Calculated properties

According to r²SCAN, La8NiZn7C8 in Cm, #8 has a mean atomic volume of 20.0 A^3/atom.
At the HSE level, double perovskite NaGdMgWO6 shows a calculated Eg of 4.99 eV.
According to r2SCAN, against HSE06's band edges, a Zr-for-vanadium substitution in Bi24V2O41 in P222, #16 has a donor ionization energy ΔED from the conduction band edge of 2.01 eV, an acceptor charge transition level referenced to the VBM of 0.78 eV, a deepest defect energy level (above the VBM or below the CBM, whichever is closer) of 0.78 eV, a defect PL peak position of 1.31 eV and a classical capture barrier of 0.53 eV.
According to HSE, zinc rhodium oxide (ZnRh2O4) in Fd-3m, #227 has a calculated minimum direct band gap of 2.92 eV. When it is measured, the band gap is 2.1 eV (normal spinel, approximate; ligand-field gap).
According to r²SCAN, Zn3BeS4 in I-42m has a K0 of 83 GPa.
At the r²SCAN level, SrY in P-3m1, #164 shows a site magnetic moment (max.) of 0.35 Bohr magnetons, a magnetization of 0.10 T, an abs(P(EF)) of 51 % and a min(E_non-FM) − EFM of 7 meV per magnetic atom.
According to r2SCAN with the RPA's correction, a neutral O vacancy defect in mullite-type Bi2Al4O9 has a RPA-corrected E_f(V_O) of 5.14 eV.
At the r2SCANh level, Y17GaIr6O36 in P1, #1 shows a calculated Eg of 3.40 eV.
At the r²SCAN level, ordered Ge0.25Si0.75 in P-4m2, #115 shows a K0 of 91 GPa.
At the r²SCAN level, Ti2FeRu2Rh3B2 (1 3 0) in Pbam, #55 shows a γ_surf of 2.66 J m⁻².
At the HSE level, Mg2ZnSeS2 in Cmc2_1, #36 shows a calculated Eg of 3.88 eV.
At the r²SCAN level, the (0 0 1) surface plane of La4310 (La4Ni3O10) in I4/mmm, #139 shows a γ_surf of 1.09 J m⁻².
At the r2SCAN+rVV10 level, Ba(NO3)Cl in Pnma, #62 shows a net magnetic moment μ of 0.00 μB/atom.
At the r²SCAN level, the (101) surface of Ga16SnGe7S8 in I-4 (remark: may be polar) shows a γ_surf of 0.76 J m⁻².
At the r²SCAN level, Ti3W13 (0 1 1) in Amm2, #38 shows a γ_surf of 3.58 J m⁻².
According to HSE, Cs2SnSb2S6 in P-3, #147 has a calculated Eg of 1.90 eV.
At the GGA-PBEsol level, MgZrBi in P4/nmm, #129 shows a K0 of 67 GPa.
At the r2SCAN (on a learned potential's structures, which DFT didn't relax again where its forces were small, with any size correction from that potential's own relaxations) level, alpha-potassium gadolinium tungstate shows an activation barrier for interstitial hydrogen migration in three dimensions of 0.684 eV.
According to HSE, half-Heusler ScPtSb in F-43m, #216 has a calculated Eg of 0.94 eV.
According to r2SCAN+rVV10, K2CuP in Cmcm, #63 has a mean atomic volume of 25.4 A^3/atom.
At the HSE level, Zn11BeTi24O60 in Imm2, #44 shows a calculated Eg of 4.66 eV.
At the r²SCAN level, pyrite-type ruthenium dioxide (1 1 1) shows an Ead of F using r²SCAN of 0.108 eV.
According to QSGW with the vertex, ordered GaSb0.5P0.5 in I-42d, #122 has a vertex-corrected QSGW band gap of 1.78 eV and a lowest direct QP bandgap (QSGW incl. vertex correction) of 1.82 eV.
At the GGA-PBEsol level, CdZr6N4 in Cmcm, #63 shows a net magnetic moment μ of 0.00 μB/atom.
According to r2SCAN+rVV10, the (10-1) surface of Ba3Mg2Bi4 in C2/m has an electron work function of 3.67 eV.
According to PET-MAD corrected by r2SCAN, by classical dynamics at 300 K, Pt2Ge3 in Pnma, #62 (temperature: 1200) has an αL(300 K) from MD with a DFT-corrected MLIP of 10.9 10⁻⁶/K.
At the r²SCAN level, ThZrC2 in R-3m, #166 shows a modulus of rigidity (G) of 110 GPa and a modulus of elasticity of 274 GPa.
At the r2SCAN+rVV10 level, lithium orthozirconate (Li4ZrO4) in Cmcm, #63 shows a net magnetic moment μ of 0.00 μB/atom.
At the r²SCAN level, Pt5Te4 in P2_1/c, #14 shows a D_calc of 12.55 g cm⁻³, a formation energy with respect to competing phases of 4 meV atom⁻¹, a cohesive energy of 4.50 eV per atom and a density of states at the Fermi energy of 0.33 per eV per atom.
According to r²SCAN, L12 MnPt3 (1 1 1) in Pm-3m, #221 (remark: on (111), with the saddle 0.01 eV below the gas) has a H2 dissociation barrier starting from the gas-phase molecule at the r2SCAN level of 0 eV.
At the r²SCAN level, ordered Ga1.75Al0.25O3 in P-1, #2 shows a formation energy of -2.24 eV per atom.
According to G0W0 from r2SCAN, BaCdO2 in Pnma, #62 has a calculated minimum direct gap minus fundamental gap from G0W0, excluding exciton binding of 0.10 eV.